Computed values

Q: What does PBE give for CdHg2ZnTe4 [Pmm2]?
A: The unit-cell edge length a is 4.607 Å, the cell parameter along the b axis is 9.243 Å and the length of lattice vector c is 6.530 Å.

Task: estimate the PBE result for Si$_2$CGe [R3m, #160].
Answer: unit-cell edge length a 3.459 Å, length of lattice vector c 17.95 Å, theoretical density 3.772 g/cc, average nearest-neighbor distance 2.050 Å and separation of the closest pair of atoms 1.918 Å